According to RPA@r²SCAN, ordered Hf0.5Zr0.5B in #38 has an energy of mixing from HfB and ZrB in the Cmcm structure of 2.803 meV/atom.